| Compound | Symmetry | Case | Method | Remark | Result |
|---|---|---|---|---|---|
| migration of Ga along a Σ3 [1-10](111) symmetric tilt grain boundary in fcc-Cu | - | - | PBEsol | the same calculation in r2SCAN missed its lab check | Q along [1-10] (formation + migration) 1.95 eV; Q along [11-2] (formation + migration) 1.95 eV; minimum activation energy over directions, referenced to bulk diffusion -0.02 eV; lowest grain-boundary diffusion activation energy relative to bulk, including the segregation energy -0.02 eV |
| GaN | - | defect pair of substitutional Be on the Ga site and substitutional Be on the Ga site (Be<sub>Ga</sub>–Be<sub>Ga</sub>), lowest-energy configuration for each charge state | HSE06 | the pair may not be bound; not checked against measurements | formation energy change ΔE<sub>form</sub> at the VBM for defect charge -2 and a -1.5% hydrostatic change in cell volume -251 meV; formation energy change ΔE<sub>form</sub> at the VBM for defect charge -2 and a +1.5% hydrostatic change in cell volume 231 meV; change in defect formation energy at -2% biaxial strain in the (001) plane for charge state -2, with the Fermi level at the VBM -683 meV; change in defect formation energy at +2% biaxial strain in the (001) plane for charge state -2, with the Fermi level at the VBM 279 meV; ΔE<sub>form</sub> (-1% strain, uniaxial stress ∥ [100], q = -2, E<sub>F</sub> at VBM, most stable orientation) -185 meV; ΔE<sub>form</sub> (+1% strain, uniaxial stress ∥ [100], q = -2, E<sub>F</sub> at VBM, most stable orientation) 25 meV |
| indium zinc oxide (amorphous, 1 In per 2 Zn) | - | In atom (with a share of the trapped electrons; neighbours O at 2.15, 2.16, 2.21, 2.34 and 2.35 Å; nearest metal In at 2.86 Å; 2.86 Å from the defect) at interstitial H (charge -1; as a hydroxyl; nearest metals Zn at 2.2 Å, Zn at 2.2 Å, Zn at 2.6 Å, In at 2.7 Å and In at 2.9 Å) | r2SCAN ΔSCF | not checked against measurements; a learned potential made the glass; it may ionize in a larger cell; metals trap two of the electrons, and in HSE06 such forms are almost never as stable as charge +1; without the cell's charged background, about 0.2 eV higher per unit of positive charge | In 3d core-level binding energy shift relative to the In average in the defect-free film -0.40 eV |
| beta-SiC | - | substitutional Zn on the Si site (Zn<sub>Si</sub>), 3C polytype, charge 0, spin 1, about C3v symmetry, nucleus: Si with 4 C at 1.85 to 1.89 Å, 1.85 Å from the atom with the most spin, mean of 3 alike | PBEsol on HSE06 geometries | - | site spin magnetisation (Voronoi-cell integration) 0.004 electrons |
| monoclinic Ga2O3 | - | Tc on Ga's site, charge +1, spin 3/2, on the Ga site with 6 O at a mean 2.00 Å, about Cs symmetry | PBEsol on HSE06 geometries | - | net spin magnetization summed over all Ga sites 0.09 electrons; net spin magnetization summed over all O sites 0.66 electrons; net spin magnetization summed over all Tc sites 2.25 electrons |
| single Si adatom on the V(110) surface | - | - | PBEsol | not checked against measurements | atomic adsorption energy with respect to the isolated atom (negative means binding) -5.439 eV |
| the gas-phase addition Mo((CH3)3CN)2Cl2 + BH3 → MoH(BH2NC(CH3)3)((CH3)3CN)Cl2 | - | - | ωB97M-V//ωB97X-D3(BJ) | not checked against measurements | TS enthalpy at 298 K relative to separated reactants (singlet pathway, step 2 of 2) -93.0 kJ/mol |
| single WS<sub>2</sub> sheet | - | one impact of a neutral 5 eV H atom, normal incidence, impact line 0.49 Å from a top S atom and 1.42 Å from a W atom 1.6 Å below the top, slab at 0 K | r2SCAN molecular dynamics | one trajectory, not a mean | max. H depth relative to the highest host atom (positive below, negative above) -0.77 Å; r<sub>min</sub>(projectile–S) over the trajectory 0.99 Å; r<sub>min</sub>(projectile–W) over the trajectory 2.64 Å; maximum recoil energy of any S target atom 0.31 eV; maximum recoil energy of any W target atom 0.05 eV |
| gaseous NbCl5(SMe2)⁺ | - | doublet, in loosely held pieces, cation of: pentachloro(dimethyl sulfide)niobium | ωB97X-D3(BJ) | DFT may falsely share the charge between the ion's pieces | ZPE 2.291 eV |
| AlN | - | substitutional vanadium on the Al site, charge -1, spin 3/2, about C1 symmetry, nucleus: Al with 4 N at 1.85 to 1.91 Å, 3.03 Å from the atom with the most spin, mean of 2 alike | r2SCAN on HSE06 geometries | the isotropic part lacks core polarization | isotropic ²⁷Al HFCC 5.64 MHz; ²⁷Al dipolar hyperfine coupling b (A<sub>∥</sub> = a<sub>iso</sub> + 2b) 0.61 MHz |
| post-reactive complex for GaH(C<sub>2</sub>H<sub>5</sub>)<sub>2</sub> + AlH<sub>3</sub> → GaH<sub>2</sub>(C<sub>2</sub>H<sub>5</sub>) + AlH<sub>2</sub>(C<sub>2</sub>H<sub>5</sub>) (ligand exchange, gas phase) | - | calculated as a singlet | ωB97X-D3(BJ) | - | r(Al–C) for the bond made in the reaction 1.95 Å; bond order (Mayer) of the Al–C bond formed on going from reactants to products 1.05 |
| hydroxyl-covered hexagonal La<sub>2</sub>O<sub>3</sub>(0001) bearing 10.0 OH groups per square nanometer | - | surface O atom (bonded to H and 2 La, and to Al of the adsorbate; 0.2 Å above the adsorbate-free surface's top heavy atom) beside the adsorbed product of the step O-H* + AlCl3 → O-AlCl2* + HCl, 0.83 nm⁻² coverage | HSE06 ΔSCF on r2SCAN+rVV10 geometries | its lab check passed, but had no case like this; one of several forms of this termination; the surface is metastable, as it has a lower form; the product may have lower forms; a little less sure, as it converged slowly | binding energy E<sub>b</sub> of the oxygen 1s level with respect to the vacuum level of the surface without adsorbates (calibrated to one measured line) 535.80 eV |
| atomic B on B-precovered Rh(211) (10.3 B/nm²) | - | periodic surface cell of 1.07 square nanometres | RPBE//rev-vdW-DF2 | the same calculation in rev-vdW-DF2 missed its lab check on clean surfaces | formation energy ΔE<sub>f</sub> with respect to gaseous BH<sub>3</sub> and H<sub>2</sub> -1.09 eV; change in E<sub>ads</sub> with respect to the pristine surface (positive = less strongly bound) 0.73 eV |
| diamond cubic Si | Fd-3m | Ge on Si's site next to interstitial C, net spin 1 μB at charge +1 and 0 μB at charge 0 | DD-r2SCAN | such values missed their lab check | vertical optical emission energy, conduction band to defect, charge +1 before capture 0.72 eV; vertical photoionization energy for electron emission from charge state 0 0.92 eV; vertical emission energy for radiative hole capture at charge state 0 0.23 eV; E<sub>abs</sub> for hole photoemission to the valence band from q = +1 (vertical) 0.43 eV |
| amorphous multicomponent oxide with In, Ga and Zn cations in a mole ratio of 1:1:2 | - | O atom (bonded to 1 In, 1 Ga and 1 Zn; 3.48 Å from the defect) at interstitial H (charge +1; as a hydroxyl; nearest metals In at 2.7 Å, In at 2.8 Å, Zn at 2.9 Å, Zn at 2.9 Å and Ga at 3.1 Å) | LAK on r2SCAN geometries | such values missed their lab check; a learned potential made the glass | NQCC C_Q for ¹⁷O 5.02 MHz |
| amorphous multicomponent oxide with In, Ga and Zn cations in a mole ratio of 5:1:3 | - | In atom (bonded to 5 O at 2.07 to 2.15 Å), defect-free quenched configuration #5 | HSE06 on r2SCAN geometries | such values missed their lab check, which had only other elements; a learned potential made the glass | indium-115 quadrupolar coupling C_Q 211 MHz |